When lanthanum replacing hafnium in o-HfO₂ in #29 (net magnetization 1 μB (q = 0), 0 μB (q = -1)) is calculated with HISS (remark: the same atoms are lower as another defect; from an extrapolated curve; such barriers missed their lab check, and real ones can be far lower), the ΔEb for electron capture, q = 0 (classical, from potential energy curves along the configuration coordinate) is 1.90 eV.
When a defect pair of nitrogen replacing oxygen and the hydrogen interstitial in β-Ga₂O₃ (on O bonded to 3 Ga at 1.91 Å on average, magnetization 1 μB per cell at charge +3 and 0 μB per cell at charge +2, not the lowest-energy form at charge +2) is calculated with HISS (remark: the pair isn't bound at some charges; the host also self-traps holes; such barriers missed their lab check, and real ones can be far lower), the classical hole capture barrier at charge +2 from the configuration coordinate diagram is 0.04 eV and the Marcus barrier for valence-band hole capture by the +2 charge state is 0.09 eV.